| crystal | space group | functional | mean atomic volume [Å^3/atom] |
|---|---|---|---|
| rhombohedral BaRaTe2 | R-3m, No. 166 | HSEsol | 44.0 |
| trigonal Ni2YLiP2 | P-3m1, No. 164 | PBE | 14.0 |
| monoclinic Fe2CuNaO4 | P21, No. 4 | r2SCAN | 12.3 |
| orthorhombic PdYGe | Imm2, No. 44 | r2SCAN | 19.5 |